According to PBE, Cs5AgSe2S (Cm, No. 8) has a density of 3.861 g/cm³, a mean distance to the nearest neighbour of 3.132 Å, a lattice constant a of 9.679 Å, a lattice constant b of 16.15 Å, a lattice constant c of 5.296 Å and a β of the conventional cell of 90.21 °.

According to PBEsol, Co3Ni2Cu3Al8 (Pmm2, No. 25) has a density of 6.073 g/cm³, a mean distance to the nearest neighbour of 2.469 Å, a lattice constant a of 2.858 Å, a lattice constant b of 5.809 Å, a lattice constant c of 11.54 Å and a mean distance from Ni to its 14 nearest neighbours of 2.651 Å.

According to r2SCAN, Pb2ZrNbO6 (Fm-3m, No. 225) has a density of 8.303 g/cm³, a mean distance to the nearest neighbour of 2.200 Å, a lattice constant a of 8.221 Å, a mean distance from Nb to its 6 nearest neighbours of 2.012 Å and a mean distance from Zr to its 6 nearest neighbours of 2.099 Å.

According to r2SCAN, KLiTaNbO6 (R3) has a density of 5.583 g/cm³, a mean distance to the nearest neighbour of 1.995 Å, a lattice constant a of 5.543 Å, a lattice constant c of 13.95 Å, a mean distance from Ta to its 6 nearest neighbours of 2.003 Å and a mean distance from Nb to its 6 nearest neighbours of 2.000 Å.

According to LDA, Ba2ZrSnO6 (P4/mmm, No. 123) has a density of 6.849 g/cm³, a mean distance to the nearest neighbour of 2.229 Å, a lattice constant a of 5.825 Å, a lattice constant c of 4.149 Å and a mean distance from Ba to its 4 nearest neighbours of 2.912 Å.

At the PBE level, Zn3Tl3Al2GaO12 (Cm) shows a density of 7.178 g/cm³, a mean distance to the nearest neighbour of 1.988 Å, a lattice constant a of 5.861 Å, a lattice constant b of 10.15 Å, a lattice constant c of 8.964 Å and a β of the conventional cell of 102.6 °.

At the PBE level, Nb5SiC6 (P31m, No. 157) shows a density of 6.134 g/cm³, a mean distance to the nearest neighbour of 2.039 Å, a lattice constant a of 6.283 Å, a lattice constant c of 4.472 Å, a mean distance from Si to its 4 nearest neighbours of 1.934 Å and a mean distance from Nb to its 4 nearest neighbours of 2.160 Å.

According to PBEsol, Ag4Cu4Zn3Cd (Pmm2, No. 25) has a density of 8.849 g/cm³, a mean distance to the nearest neighbour of 2.582 Å, a lattice constant a of 4.855 Å, a lattice constant b of 5.458 Å, a lattice constant c of 7.042 Å and a mean distance from Cd to its 16 nearest neighbours of 3.047 Å.